Computed values

When an O atom (bonded to 2 In and 2 Ga; 3.65 Å from the defect) at an O vacancy (charge +2; the missing O was bonded to 3 In and 1 Ga; nearest metals In at 2.1 Å, Ga at 2.3 Å, In at 2.5 Å, In at 3.0 Å and Ga at 3.3 Å) in amorphous InGaZnO₄ (a-InGaZnO₄) is calculated with HSE06 on r2SCAN geometries (remark: such values missed their lab check; a learned potential made the glass; includes a lasting rearrangement of the glass; the sign means little, as η is near 1), the quadrupole coupling C_Q of ¹⁷O is 1.01 MHz. When a C atom (bonded to 3 H and N; one of 10 alike) of intact adsorbed Ta(NMe2)5 on O-precovered Ru(0001) (0.25 ML, hcp sites, 2×2) (surface coverage 0.99 nm⁻²) is calculated with r2SCAN ΔSCF on r2SCAN+rVV10 geometries (remark: its lab check passed, but had no case like this; the hole is probably overscreened in this small cell), the core-level C 1s binding energy (from the Fermi level, calibrated to one measured line) is 285.61 eV. We ran harmonic transition-state theory on rev-vdW-DF2 on OH* + * → H* + O* on Si-terminated Mo₅Si₃(110), with * a surface site (remark: this method missed its lab check on barriers) and found that its log10 of the forward rate constant in s⁻¹ (200 °C) is 4.3, its log10 of the forward rate constant in s⁻¹ (300 °C) is 5.8, its log10 of the forward rate constant in s⁻¹ (400 °C) is 6.8 and its log10 of the backward rate constant in s⁻¹ (300 °C, per site at unit coverages) is -1.1. We ran HISS on Ru on Hf's site in monoclinic HfO2 [P21/c] (net spin 2 μB at charge 0 and 1 μB at charge -1) (remark: this method missed its lab check) and found that its transition level above valence band (0/-1) is 3.12 eV and its transition level below conduction band (0/-1) is 3.45 eV. When a C atom (in C12H33N4Ti; bonded to 3 H and C; one of 4 alike) of reacted Ti(NEtMe)4 (turned into C12H33N4Ti (with H from the slab, on O)) on α-cristobalite SiO₂(101) slab with single (Q3) silanols at a coverage of 4.9 nm⁻² (surface coverage 0.61 nm⁻²) is calculated with PBEsol ΔSCF on r2SCAN+rVV10 geometries (remark: not checked against measurements; other products may be lower), the core-level C 1s binding-energy shift (relative to C bonded to 3 H and C in gaseous Ti(NEtMe)4) is 0.08 eV. When As on Si's site next to interstitial N in diamond cubic Si [Fd-3m] (charge +1, spin 1/2, about C1 symmetry, nucleus: Si with 1 N at 1.74 Å and 3 Si at 2.29 to 2.63 Å, with the most spin) is calculated with PBEsol on HSE06 geometries (remark: this charge is never the stable one; the isotropic part lacks core polarization), the isotropic ²⁹Si hyperfine coupling a is -113 MHz and the axial ²⁹Si hyperfine coupling b (A∥ = a + 2b) is -34.6 MHz. We ran r2SCAN meta-GGA on self-trapped holes (a peroxide at charge +2) in amorphous In-Zn oxide (In:Zn = 2:1) (on atoms within a few Å of an O site at the top of the valence band, originally bonded to In at 2.02 Å, In at 2.03 Å, Zn at 2.34 Å, Fermi level at the conduction band minimum, against the perfect film) (remark: a learned potential made the glass; not checked against measurements, and a related check on crystals missed; one site in one model; includes a lasting rearrangement of the glass; the holes would rather be in the valence band) and found that its formation energy (charge +2) is 1.91 eV. We ran ωB97M-V with measured sublimation enthalpies and rev-vdW-DF2's formation energy of the solid on the reaction Cu(hfac)(vtms)(g) + 7/3 [AlH(CH3)2]3(g) → CuAl2(s) + Al(hfac)(CH3)2(g) + 4 Al(CH3)3(g) + vtms(g) + 7/2 H2(g) (hfac: hexafluoroacetylacetonate, vtms: vinyltrimethylsilane, SiC5H12) (remark: this method missed its lab check) and found that its reaction enthalpy at 298 K is 0.28 eV.